DFT results

According to a mean-field microkinetic model on r2SCAN+rVV10//rev-vdW-DF2 (worse than guessing on published processes), NbSi₂ thermal ALD (substrate: Si-terminated NbSi₂(101̄2), first pulse: Nb(N(CH₃)₂)5, second pulse: Si₂H₆) (doses: 10 Pa for 2 s then 100 Pa for 10 s, with 5 s purges) (remark: this model missed its lab check; growth from the precursor alone may be false; the model has no sink for the precursor's carbon, so any that stays limits growth; saturation is unsure, as dense layers rebuild the surface; no growth of NbSi2, with solid C favoured; that may be false, as this functional puts deposition too far uphill) has a net number of Nb atoms deposited per unit area per cycle at 300 °C of 0.00 atoms/nm², a net number of Si atoms deposited per unit area per cycle at 300 °C of 0.00 atoms/nm², a net number of Nb atoms deposited per unit area per cycle at 400 °C of 0.050 atoms/nm² and a net number of Si atoms deposited per unit area per cycle at 400 °C of 0.10 atoms/nm².